When Pb2HfBaO6 (P4mm) is calculated with r²SCAN, the enthalpy of formation is -2.30 eV atom⁻¹.
We ran vdW-DF2 on Zn2Au2LaMg (P-3m1) and found that its enthalpy of formation is -0.63 eV atom⁻¹.
When InNa2SbIBr5 (P1) is calculated with PBEsol, the enthalpy of formation is -1.07 eV atom⁻¹.
When KRbN2F (C2/m) is calculated with r²SCAN, the enthalpy of formation is -1.24 eV atom⁻¹.
We ran r²SCAN on SrBaB2O5 (P1) and found that its enthalpy of formation is -3.00 eV atom⁻¹.
We ran SCAN on BaAs (P-6m2) (remark: doubtful: it includes the strain energy of another functional's geometry) and found that its enthalpy of formation is -1.22 eV atom⁻¹.
When Hf2Ta2CN3 (P3m1) is calculated with HSE06, the enthalpy of formation is -1.28 eV atom⁻¹.
We ran LDA on Sc2SeTe (R3m) and found that its enthalpy of formation is -1.41 eV atom⁻¹.
When Ti3Hf (P4/mmm) is calculated with OFR2, the enthalpy of formation is 0.09 eV atom⁻¹.
When ZrHfAsP (P-6m2) is calculated with OFR2 (remark: doubtful: it includes the strain energy of another functional's geometry), the enthalpy of formation is -1.36 eV atom⁻¹.
When Ga2In2SSe3 (Pm) is calculated with PET-OMat-S+D3(BJ) (machine-learned potential), the enthalpy of formation is -0.54 eV atom⁻¹.
We ran PBEsol on In2Zn2Ag2TeSe5 (P1) and found that its enthalpy of formation is -0.42 eV atom⁻¹.
We ran WC on Cs2SnBrCl3I2 (Fmm2) (remark: doubtful: it includes the strain energy of another functional's geometry) and found that its enthalpy of formation is -1.37 eV atom⁻¹.
We ran MACE-MPA-0 (machine-learned potential) on MgCa2O3 (P-3m1) and found that its enthalpy of formation is -2.94 eV atom⁻¹.
When MoCl3 (R-3c) is calculated with PBEsol (remark: not the ground state), the enthalpy of formation is -0.80 eV atom⁻¹. Experiment gives MoCl3 (α, C2/m) a formation enthalpy of -403.3 kJ/mol (298.15 K).
When Al2GaScN4 (P2/m) is calculated with PBEsol, the enthalpy of formation is -1.21 eV atom⁻¹.